DFT results

r2SCAN+U run on Li3NiFeSc3O8 [No. 21] finished: max. atomic moment = 3.46 μ_B, spontaneous magnetization = 0.00 T, energy gain of the FM state over the most stable alternative spin configuration = -33 meV per magnetic atom